DFT results

DFT-PBEsol predicts that antipolar orthorhombic Pbca ZrO₂ (epitaxially strained to the (111) plane of the polar phase at +1% biaxial strain, in its own lowest-energy orientation) (remark: not checked against measurements) has a shortest pseudocubic lattice parameter of 5.053 Å, a b_pc (a_pc ≤ b_pc ≤ c_pc) of 5.089 Å and a longest pseudocubic lattice constant of 5.273 Å.
DFT-r2SCAN predicts that P21/c Hf₀.₅Zr₀.₅O₂ with 6.25% of the cations replaced by Sc, charge-balanced by O vacancies at 1.56% site concentration (lattice-matched to the polar phase's (111) plane under +2% biaxial strain, own minimum-energy orientation, cation disorder from a single Hf₁₅Zr₁₅Sc₂O₆₃ SQS) (remark: not checked against measurements) has a shortest pseudocubic lattice parameter of 4.971 Å, a b_pc (a_pc ≤ b_pc ≤ c_pc) of 5.138 Å and a longest pseudocubic lattice constant of 5.320 Å.
DFT-PBEsol gives monoclinic Hf₀.₅Zr₀.₅O₂, space group P21/c, with Ge substituted on 6.25% of the cation sublattice (lattice-matched to the polar phase's (001) plane under +2% biaxial strain, own minimum-energy orientation, cation disorder from a single Hf₁₅Zr₁₅Ge₂O₆₄ SQS) (remark: not checked against measurements) a shortest pseudocubic lattice parameter of 5.097 Å, a b_pc (a_pc ≤ b_pc ≤ c_pc) of 5.115 Å and a longest pseudocubic lattice constant of 5.372 Å.
DFT-PBEsol gives non-polar orthorhombic (Pbcn) HfO2 with Sc on 6.25% of the cation sites and Nb on 6.25% of the cation sites (stress-free, one quasi-random Hf28Sc2Nb2O64 cell) (remark: not checked against measurements) a shortest pseudocubic lattice parameter of 4.891 Å, a b_pc (a_pc ≤ b_pc ≤ c_pc) of 5.189 Å and a longest pseudocubic lattice constant of 5.711 Å.
DFT-PBEsol gives monoclinic (P21/c) HfO₂ with Ta on 3.12% of cation sites and N on 1.56% of anion sites (fully relaxed, single Hf₃₁TaO₆₃N SQS) (remark: not checked against measurements) a shortest pseudocubic lattice parameter of 5.093 Å, a b_pc (a_pc ≤ b_pc ≤ c_pc) of 5.171 Å and a longest pseudocubic lattice constant of 5.272 Å.
DFT (LDA) predicts that barium-doped ZrO₂ in the polar Pca2_1 phase, Ba on 3.12% of cation sites with compensating V_O on 1.56% of O sites (lattice-matched to the polar phase's (001) plane under -1% biaxial strain, own minimum-energy orientation, cation disorder from a single Zr₃₁BaO₆₃ SQS) (remark: not checked against measurements) has a shortest pseudocubic lattice parameter of 4.967 Å, a b_pc (a_pc ≤ b_pc ≤ c_pc) of 5.092 Å and a longest pseudocubic lattice constant of 5.180 Å.
DFT-PBEsol gives Al-doped antipolar o-ZrO₂ (Pbca), Al on 6.25% of cation sites, 1.56% compensating and 1.56% uncompensated V_O as fractions of O sites (fully relaxed, single Zr₃₀Al₂O₆₂ SQS) (remark: not checked against measurements) a shortest pseudocubic lattice parameter of 5.012 Å, a b_pc (a_pc ≤ b_pc ≤ c_pc) of 5.056 Å and a longest pseudocubic lattice constant of 5.210 Å.
DFT-PBEsol predicts that antipolar o-Hf₀.₅Zr₀.₅O₂ (Pbca) with 6.25% Co cation substitution compensated by 3.12% vacancies on the O sublattice (fully relaxed, single Hf₁₅Zr₁₅Co₂O₆₂ SQS) (remark: not checked against measurements) has a shortest pseudocubic lattice parameter of 4.996 Å, a b_pc (a_pc ≤ b_pc ≤ c_pc) of 5.075 Å and a longest pseudocubic lattice constant of 5.220 Å.
r²SCAN+rVV10 predicts that orthorhombic antipolar HfO₂ (space group No. 61, Pbca) containing tin on 18.8% of its cation sites (fully relaxed, single Hf₂₆Sn₆O₆₄ SQS) (remark: not checked against measurements) has a shortest pseudocubic lattice parameter of 4.991 Å, a b_pc (a_pc ≤ b_pc ≤ c_pc) of 5.048 Å and a longest pseudocubic lattice constant of 5.212 Å.
r²SCAN+rVV10 gives Zr:HfO₂ in the monoclinic P21/c structure at 25% cation substitution, the dopants filling consecutive adjacent cation planes normal to the polar phase's c axis (unstrained Hf₂₄Zr₈O₆₄ supercell) a shortest pseudocubic lattice parameter of 5.099 Å, a b_pc (a_pc ≤ b_pc ≤ c_pc) of 5.196 Å and a longest pseudocubic lattice constant of 5.267 Å.
DFT-r2SCAN predicts that non-polar orthorhombic HfO₂ (space group Pbcn) doped with 6.25 cat.% Si (lattice-matched to the polar phase's (001) plane under -2% biaxial strain, own minimum-energy orientation, cation disorder from a single Hf₃₀Si₂O₆₄ SQS) (remark: not checked against measurements) has a shortest pseudocubic lattice parameter of 4.897 Å, a b_pc (a_pc ≤ b_pc ≤ c_pc) of 5.192 Å and a longest pseudocubic lattice constant of 5.638 Å.
DFT (LDA) gives tetragonal (P42/nmc) ZrO₂:Mg with Mg at a cation-site fraction of 3.12% and compensating V_O at an O-site fraction of 1.56% (lattice-matched to the polar phase's (001) plane under -1% biaxial strain, own minimum-energy orientation, cation disorder from a single Zr₃₁MgO₆₃ SQS) (remark: not checked against measurements) a shortest pseudocubic lattice parameter of 4.964 Å, a b_pc (a_pc ≤ b_pc ≤ c_pc) of 5.039 Å and a longest pseudocubic lattice constant of 5.151 Å.
DFT-r2SCAN gives La,Ta co-doped antipolar orthorhombic Pbca ZrO₂ with 12.5% La and 12.5% Ta on the cation sites (fully relaxed, single Zr₂₄La₄Ta₄O₆₄ SQS) (remark: not checked against measurements) a shortest pseudocubic lattice parameter of 5.111 Å, a b_pc (a_pc ≤ b_pc ≤ c_pc) of 5.162 Å and a longest pseudocubic lattice constant of 5.304 Å.
DFT-PBEsol gives calcium-doped ZrO₂ in the polar Pca2_1 phase, Ca on 3.12% of cation sites with compensating V_O on 1.56% of O sites (lattice-matched to the polar phase's (111) plane under -1% biaxial strain, own minimum-energy orientation, cation disorder from a single Zr₃₁CaO₆₃ SQS) (remark: not checked against measurements) a shortest pseudocubic lattice parameter of 5.040 Å, a b_pc (a_pc ≤ b_pc ≤ c_pc) of 5.075 Å and a longest pseudocubic lattice constant of 5.236 Å.
DFT (LDA) gives P21/c ZrO₂ with 6.25% of the cations replaced by Sr, charge-balanced by O vacancies at 3.12% site concentration (lattice-matched to the polar phase's (001) plane under +2% biaxial strain, own minimum-energy orientation, cation disorder from a single Zr₃₀Sr₂O₆₂ SQS) (remark: not checked against measurements) a shortest pseudocubic lattice parameter of 5.122 Å, a b_pc (a_pc ≤ b_pc ≤ c_pc) of 5.131 Å and a longest pseudocubic lattice constant of 5.338 Å.
r²SCAN+rVV10 predicts that Y/Ta co-substituted HfO₂ (monoclinic, P21/c) with cation fractions of 3.12% and 3.12%, respectively (fully relaxed, single Hf₃₀YTaO₆₄ SQS) (remark: not checked against measurements) has a shortest pseudocubic lattice parameter of 5.095 Å, a b_pc (a_pc ≤ b_pc ≤ c_pc) of 5.189 Å and a longest pseudocubic lattice constant of 5.261 Å.
r²SCAN+rVV10 gives P21/c Hf₀.₅Zr₀.₅O₂ with 12.5% of the cations replaced by Er, charge-balanced by O vacancies at 3.12% site concentration (fully relaxed, single Hf₁₄Zr₁₄Er₄O₆₂ SQS) (remark: not checked against measurements) a shortest pseudocubic lattice parameter of 5.155 Å, a b_pc (a_pc ≤ b_pc ≤ c_pc) of 5.216 Å and a longest pseudocubic lattice constant of 5.308 Å.
DFT-HSE06 predicts that HfO₂ in the monoclinic P21/c phase with cation-site fractions of 12.5% Al and 6.25% Si and a compensating O-site vacancy fraction of 3.12% (fully relaxed, single Hf₂₆Al₄Si₂O₆₂ SQS) (remark: not checked against measurements) has a shortest pseudocubic lattice parameter of 5.070 Å, a b_pc (a_pc ≤ b_pc ≤ c_pc) of 5.088 Å and a longest pseudocubic lattice constant of 5.313 Å.
r²SCAN+rVV10 predicts that tetragonal (P42/nmc) Hf₀.₅Zr₀.₅O₂:Zn with Zn at a cation-site fraction of 3.12% and compensating V_O at an O-site fraction of 1.56% (lattice-matched to the polar phase's (111) plane under -2% biaxial strain, own minimum-energy orientation, cation disorder from a single Zr₁₆Hf₁₅ZnO₆₃ SQS) (remark: not checked against measurements; the tetragonal cell is distorted, and is tetragonal only on average) has a shortest pseudocubic lattice parameter of 5.070 Å, a b_pc (a_pc ≤ b_pc ≤ c_pc) of 5.082 Å and a longest pseudocubic lattice constant of 5.221 Å.
DFT-PBEsol gives charge-compensated V-doped monoclinic Hf₀.₅Zr₀.₅O₂ (P21/c) with V on 12.5% of the metal sites and metal vacancies on 3.12% of the metal sites (fully relaxed, single Zr₁₄Hf₁₃V₄O₆₄ SQS) (remark: not checked against measurements) a shortest pseudocubic lattice parameter of 5.074 Å, a b_pc (a_pc ≤ b_pc ≤ c_pc) of 5.134 Å and a longest pseudocubic lattice constant of 5.320 Å.
r²SCAN+rVV10 predicts that Lu/Ta co-substituted HfO₂ (monoclinic, P21/c) with cation fractions of 6.25% and 6.25%, respectively (fully relaxed, single Hf₂₈Lu₂Ta₂O₆₄ SQS) (remark: not checked against measurements) has a shortest pseudocubic lattice parameter of 5.093 Å, a b_pc (a_pc ≤ b_pc ≤ c_pc) of 5.188 Å and a longest pseudocubic lattice constant of 5.260 Å.
DFT-PBEsol predicts that antipolar orthorhombic (Pbca) ZrO2 with Y on 12.5% of the cation sites and Ta on 12.5% of the cation sites (stress-free, one quasi-random Zr24Y4Ta4O64 cell) (remark: not checked against measurements) has a shortest pseudocubic lattice parameter of 5.036 Å, a b_pc (a_pc ≤ b_pc ≤ c_pc) of 5.088 Å and a longest pseudocubic lattice constant of 5.251 Å.
DFT (LDA) predicts that monoclinic HfO₂, space group P21/c, with Ge substituted on 25% of the cation sublattice (fully relaxed, single Hf₂₄Ge₈O₆₄ SQS) (remark: not checked against measurements; the monoclinic phase is strongly distorted) has a shortest pseudocubic lattice parameter of 4.961 Å, a b_pc (a_pc ≤ b_pc ≤ c_pc) of 4.974 Å and a longest pseudocubic lattice constant of 5.278 Å.
DFT (LDA) predicts that orthorhombic antipolar Hf₀.₅Zr₀.₅O₂ (space group No. 61, Pbca) containing cerium on 6.25% of its cation sites (lattice-matched to the polar phase's (111) plane under 0% biaxial strain, own minimum-energy orientation, cation disorder from a single Hf₁₅Zr₁₅Ce₂O₆₄ SQS) (remark: not checked against measurements) has a shortest pseudocubic lattice parameter of 5.011 Å, a b_pc (a_pc ≤ b_pc ≤ c_pc) of 5.040 Å and a longest pseudocubic lattice constant of 5.208 Å.